First-principles data

missing O atom near the interface of a SiO2 film on Si(001), 0.1 Å into the Si from interface 1, total charge +1, reaction: Si-H-Si → Si-Si + H on a nearby anion; HSE06 + transition-state theory with a kT/h prefactor (remark: one path at one site in one model; more than one step, with one saddle converged; not checked against measurements); log10(kf/s⁻¹) with zero-point energy correction at 125 °C -3.2; log10(kf/s⁻¹) with zero-point energy correction at 400 °C 3.6
SiH3N(CH3)2(ads) → SiH2N(CH3)2(ads) + H(ads) on Si-terminated PtSi(011), axes b < a < c, at an Pt precoverage of 17.7 nm⁻², slab area 1.58 × 10⁻¹⁴ cm² per cell; optB88-vdW//rev-vdW-DF2 (remark: the same calculation in rev-vdW-DF2 missed its lab check on clean surfaces' barriers; the saddle has no imaginary mode on a rigid slab; it binds differently on the clean surface); TS energy shift, covered minus clean surface, gas-referenced -0.31 eV
monoclinic ZrO2 (space group #14), zirconium-site manganese, M_tot = 4 μ_B at q = -1, M_tot = 5 μ_B at q = -2; HSE (remark: such barriers missed their lab check, and real ones can be far lower); classical electron capture barrier at charge -1 from the configuration coordinate diagram 0.14 eV; Marcus activation energy for electron capture by the defect in charge state -1 0.17 eV
O vacancy in the vicinity of the a-HfO2/a-La2O3 interface, distance to interface 1 = 1.3 Å, in a-HfO2, nearest neighbors 3 × Hf, 1 × La; HSE (remark: one site in one model; not converged with the cell's size; this method missed its lab check); defect effective U parameter centered on charge state -1 -0.06 eV
amorphous In-Ga-O with In:Ga = 1:2, O atom (bonded to 3 Ga; 3.16 Å from the defect) at interstitial H (charge +1; as a hydroxyl; nearest metals Ga at 2.5 Å, Ga at 2.7 Å, Ga at 2.7 Å, In at 2.7 Å and Ga at 3.3 Å); r²SCAN (remark: not checked against measurements; a learned potential made the glass; without the cell's charged background, about 0.2 eV higher per unit of positive charge; with the core hole its sign may differ); initial-state contribution to the O 1s binding energy shift from the average over O atoms in the defect-free film 0.63 eV; initial-state O 1s core-level binding energy shift relative to the same atom in the defect-free structure 0.10 eV
an extra Zn atom in amorphous WO3, charge +2, mean over cells; r²SCAN+rVV10 on r²SCAN geometries (remark: not checked against measurements; a learned potential made the glass; may be too low, as a lower state was found; a lower path may be missing); migration energy barrier to a distance of 10 Å, referenced to the lowest site 1.51 eV
tungstenite (WS2) (space group #194), sulfur-site chlorine adjacent to the hydrogen interstitial, 2H phase, experimental lattice parameters, 0 charge state, Cs symmetry; GGA-PBEsol; H–W bond length at the defect 1.642 Å
TiN (space group #225), ordered alloy with Fe substituting for 1 of 8 Ti atoms, neutral Ti7FeN8 cell of symmetry Fm-3m, in tension along [100], other stresses relaxed; r²SCAN; deformation energy ΔE at 15% strain in tension 191.0 meV/atom; deformation energy ΔE at 17.5% strain in tension 236.4 meV/atom; deformation energy ΔE at 20% strain in tension 280.6 meV/atom
gaseous HfEt(NMe2)2, name: bis(dimethylamido)(ethyl)hafnium; binary-encounter-Bethe (BEB) theory on G0W0 levels//ωB97X-D3(BJ) (remark: not checked against measurements); maximum total EI cross section 30.0 Å²; electron energy at the ionization cross section maximum 69 eV
single interstitial Pd atom in a-Ta4N, starting positions at the largest voids, after relaxation, mean over sites; r²SCAN (remark: a learned potential made the glass); Bader effective charge of Pd at the easiest hop's saddle, positive for electron loss -1.23 e; Bader volume of Pd at the saddle point of the lowest-barrier hop 19.9 Å^3; magnetic moment of Pd at the easiest hop's saddle 0 μ_B; distance between Pd and the closest neighboring atom at the saddle point of the lowest-barrier jump 2.46 Å
aqueous conversion of [Hf(C7H5O2)(OH)3(H2O)2] (distorted pentagonal bipyramidal, singlet, ligand bound by 2 carboxyl O) to [Hf(C7H5O2)(OH)3(H2O)3] (capped octahedral, singlet, ligand bound by 1 carboxyl O), balanced by liquid water; ligand, in any protonation state: benzoate; PBE0-D3(BJ)/SMD//B3LYP-D4 with no outer waters (remark: not checked against measurements); standard-state Gibbs free energy change (25 °C) 16.6 kJ/mol
paraguanajuatite (Bi2Se3), chlorine interstitial; r²SCAN+rVV10 with HSE06 band edges (remark: a lower state may be missing; the guest may have taken a host atom's site; this method missed its lab check); lowest charge state that is stable -1 e
NaCl (space group Fm-3m), in shear on (110) along [1-10], other stresses relaxed; HSE06 on r²SCAN geometries (remark: past the first instability in r2SCAN; on a coarse k-mesh that may miss the band edges); bandgap at the r2SCAN peak stress 6.22 eV
HfN (space group #225), Sb dissolved, Δμi ≤ 0 and vacancy E_f ≥ 0 as the only bounds on the rich limits, no limits from other compounds; optB86b-vdW on r²SCAN geometries (remark: not checked against measurements); Q_int (equilibrium, Hf-rich, from the most stable site) 9.34 eV; Q_int (equilibrium, N-rich, from the most stable site) 10.85 eV
RhAl (space group #221), vacancy-mediated migration of potassium, substituting for Rh, as a complex with a vacant Rh site; RPBE on r²SCAN geometries (remark: the same calculation in r2SCAN missed its lab check; may not be converged with the cell's size; an upper bound); activation energy for diffusion with a frozen-in vacancy concentration 2.72 eV
*AlH2(CH2CHCH2) → *AlH2 + *CH2CHCH2 on the Al-terminated (100) facet of NiAl; harmonic transition-state theory on optB88-vdW//rev-vdW-DF2 (remark: the same calculation in rev-vdW-DF2 missed its lab check on barriers; the saddle has no imaginary mode on a rigid slab; the barrier may be too low, as DFT didn't follow the whole path); log10 of the forward rate constant in s⁻¹ at 200 °C 10.7; log10 of the forward rate constant in s⁻¹ at 300 °C 11.1; log10 of the forward rate constant in s⁻¹ at 400 °C 11.4; log10(k_rev/s⁻¹) at 300 °C, per site at unit coverages 5.8; log₁₀ of the surface reaction probability per collision from the gas phase at 300 °C 0.0
the reaction CH3CCHC(CH2)O* → CH2C(O)CHC* + CH3* on Al-terminated Ni2Al3(10-11); rev-vdW-DF2 (remark: not checked against measurements); energy change of the surface reaction, each species adsorbed on its own -0.84 eV
AlI3* + CuCl* → AlClI3* + Cu* step on the (001) facet of the η2 phase of CuAl with Al/Cu termination, Miller indices referred to axes b < c < a; r²SCAN+rVV10//rev-vdW-DF2 (remark: this method puts whole depositions too far uphill); energy change of the surface reaction, each species adsorbed on its own 0.49 eV
amorphous 1:2:1 indium-gallium-zinc oxide, O atom (bonded to 1 In, 1 Ga and 1 Zn; 3.66 Å from the defect) at interstitial H (charge -1; as a hydroxyl; nearest metals Ga at 2.4 Å, Zn at 2.6 Å, In at 3.0 Å, Ga at 3.1 Å and Ga at 3.5 Å); r²SCAN (remark: such values missed their lab check; a learned potential made the glass; it may ionize in a larger cell; metals trap two of the electrons, and in HSE06 such forms are almost never as stable as charge +1); ¹⁷O quadrupolar coupling constant C_Q 4.72 MHz; η (EFG) 0.75
cubic SrTiO3 (Pm-3m) with Cl on 4.17% of the O sites (2.1×10²¹ cm⁻³), periodic array of neutral dopants, at the undoped r2SCAN lattice, no spin-orbit coupling; r²SCAN (remark: not checked against measurements; forms that distort the whole host were lower); dopant-induced energy shift of the lowest-lying state split from the valence-band edge -0.201 eV; spectral weight in the lowest-energy level arising from valence band edge splitting 7 %; change in energy with doping of the next-to-lowest level arising from valence band edge splitting -0.091 eV; spectral weight carried by the second-lowest component of the split valence band maximum 56 %; shift on doping of the third-lowest level of the split valence band edge 0.008 eV; spectral weight of the third-lowest component of the split valence band edge 33 %
V_O near the interfaces of a HfO2/SiO2 bilayer on Si(110), 0.1 Å into the amorphous HfO2 from interface 2, the first interface of SiO2 with HfO2, at a site bonded to 2 Hf + 1 Si; HSE (remark: one site in one model; this method missed its lab check); ε(+1/0) − E_VBM, Si 0.78 eV; EC − Et (+1/0, Si) 0.35 eV; (+1/0) charge transition level above the a-SiO2 VBM 4.49 eV; conduction band minimum of amorphous SiO2 minus the (+1/0) charge transition level 2.98 eV; (+1/0) charge transition level above the a-HfO2 VBM 3.62 eV; conduction band minimum of amorphous HfO2 minus the (+1/0) charge transition level 1.93 eV
o-HfO2 (space group #29), oxygen interstitial, total magnetic moment 0 μB for q = +2 and 1 μB for q = +1, metastable configuration at q = +2; DD-r²SCAN (remark: one charge is never the lowest (negative U)); ΔQ in the one-dimensional configuration coordinate diagram (+2/+1) 6.06 amu^½ Å; maximum atomic displacement between charge states +2 and +1 0.67 Å
*CH3CHCH → *CH2CHCH + *H on Mo5Si3(110) (Si-terminated); r²SCAN+rVV10//rev-vdW-DF2 (remark: the same calculation in rev-vdW-DF2 missed its lab check; a much lower path may exist); forward activation barrier from the adsorbed reactant 1.11 eV
HfSi2 (space group #63), (110) cleavage, C49-type, c < a < b, cut at a 0.70 Å plane spacing, symmetric Si termination; r²SCAN (remark: r2SCAN probably overstates the clean faces' magnetism); largest site magnetic moment with the two halves pulled rigidly apart by 2.6 Å 0.19 μ_B; largest site magnetic moment with the two halves pulled rigidly apart by 3.6 Å 0.24 μ_B; largest local moment μ_max in the unrelaxed, widely separated halves 0.27 μ_B
diamond-cubic Ge (space group Fd-3m), Al on Ge's site next to C on Ge's site, at the measured lattice, charge -1, C3v symmetry, atom: the defect's Al, with 1 C and 3 Ge as neighbours; r²SCAN; on-site force constant along the stiffest axis (all other atoms fixed) 11.8 eV/Å²; middle eigenvalue of the on-site force-constant matrix with all other atoms held fixed 9.31 eV/Å²; on-site force constant along the softest direction (all other atoms fixed) 9.30 eV/Å²
organosilicate glass (SiCOH) with one methyl group to each Si (modelled as Si22C22O33H66), reaction Si-O + CH3OH → Si-OCH3 + H-O of one molecule with one Si-O bond, at one 1.63 Å bond picked for a low product, with the attacked Si bonded to 4 O, and the leaving O to 2 Si at an angle of 128° to the bond; rev-vdW-DF2 on r²SCAN+rVV10 geometries (remark: the same calculation in r2SCAN+rVV10 missed its lab check on reaction energies; the glass is a bond-switching model); reaction energy relative to the gas-phase molecule and the pristine glass (negative = exothermic) -0.42 eV
otherwise H-covered Si(111), reaction Si3H8(g) → Si2H5* + SiH3* (dissociative adsorption) at two neighbouring top atoms (bare Si and bare Si), 1.15 nm² cell; transition-state theory on rev-vdW-DF2//r²SCAN+rVV10 (remark: r2SCAN+rVV10 missed its lab check on barriers; a lower path may exist); log10 of the reaction rate per free site in s⁻¹ from the gas at 1 Torr and 400 °C 1.1; log10 of the reaction rate per free site in s⁻¹ from the gas at 1 Torr and 600 °C 1.2; log10 of the reaction rate per free site in s⁻¹ from the gas at 1 Torr and 800 °C 1.3; log10 of the reaction rate per free site in s⁻¹ from the gas at 1 Torr and 1000 °C 1.4; log10(k/s⁻¹) from the adsorbed state at 400 °C 8.3; log10(k/s⁻¹) from the adsorbed state at 600 °C 9.3
zincblende AlAs (space group #216), arsenic-site oxygen, charge -1, Cs symmetry, local vibrational mode: the 5th highest of 8, mostly of atoms other than the defect's O, in a phonon gap; r²SCAN; squared amplitude of the normalised mass-weighted eigenvector on one Al atom at a distance of 1.98 Å from the defect O 0.63; kinetic energy distribution (KED) fraction for the more strongly contributing of 2 Al atoms located 1.85 Å from the defect O 0.08; fraction of the mode's kinetic energy on an Al atom 1.85 Å from the defect's O (smaller fraction of 2 such atoms) 0.08; kinetic energy fraction of the mode localized on an As atom near the defect 0.05
corundum (Al2O3), iron interstitial, defect charge +3, spin moment 1 μB, 1×10²⁰ defects per cm³, phonon-electron scattering not included; r²SCAN + T-matrix and Boltzmann transport (remark: this method missed its lab check on dopants that give free carriers; the defect's scattering is probably a little low; leaves out scattering by the defect's spin or reorientation); mean phonon scattering rate at 2 THz due solely to defect-induced IFC changes 2.2 ns⁻¹; mean phonon scattering rate at 3 THz due solely to defect-induced IFC changes 11 ns⁻¹; mean phonon scattering rate at 4 THz due solely to defect-induced IFC changes 36 ns⁻¹; mean phonon scattering rate at 6 THz due solely to defect-induced IFC changes 210 ns⁻¹; mean phonon scattering rate at 8 THz due solely to defect-induced IFC changes 230 ns⁻¹; mean phonon scattering rate at 12 THz due solely to defect-induced IFC changes 240 ns⁻¹
outward diffusion of H at the Si/Ti-terminated C54-TiSi2(131) surface, axes a < b < c, 1.4 H atoms/nm², from its most stable site 2.15 to 4.3 Å deep to that up to 2.15 Å deep; rev-vdW-DF2 (remark: not checked against measurements); overall electronic energy barrier (w/o ZPVE) 0.34 eV; barrier zero-point correction ΔZPE -0.08 eV; pre-exponential factor at 300 °C 1.1e+13 s⁻¹
ZrN (space group #225), (111)[-1-12] shear loading, all other σij = 0; RPBE; true shear stress at a shear strain of 1.4% 2.15 GPa; true shear stress at a shear strain of 3.5% 5.31 GPa; true shear stress at a shear strain of 7% 10.6 GPa; true shear stress at a shear strain of 10.5% 15.4 GPa; true shear stress at a shear strain of 14% 19.2 GPa; true shear stress at a shear strain of 17.5% 21.8 GPa
acid hydrolysis of the Si–N bond in the silicon nitride cluster model SiF3-NHSi(NH2)3 by H3O⁺ in aqueous solution, 3 additional explicit water molecules, 1 M etchant, associative mechanism; ωB97M-V/SMD//B3LYP-D4 (remark: this method missed its lab check); ΔGRC relative to isolated reactants (T = 25 °C) -6.5 kJ/mol; activation free energy from the separated reactants to the first transition state (Si–O bond formation) at 25 °C -0.6 kJ/mol; relative free energy ΔG of the adduct IM1 at 25 °C (separated reactants taken as zero) -22.4 kJ/mol; second-intermediate free energy referenced to the free reactants (adduct, 25 °C) -42.3 kJ/mol; ΔG(TS3, H transfer) vs. separated reactants at 25 °C -8.6 kJ/mol; Int3 adduct free energy vs. free reactants (25 °C) -34.7 kJ/mol